First-principles data

Calculations on Y8Ru3Pt2 [Cmmm] with DFT (r2SCAN) yield a permittivity at 633 nm (ε1) of 1.9 and a permittivity at 633 nm (ε2) of 17.
With DFT (r2SCAN), we obtain for tetragonal La-Ga compound LaGa₂ [I4₁/amd] an interband ε2 (0.5 eV) of 23, an interband ε2 (0.75 eV) of 15, an interband ε2 (1 eV) of 14, an interband ε2 (1.25 eV) of 13, an interband ε2 (1.5 eV) of 15 and an interband ε2 (2 eV) of 18.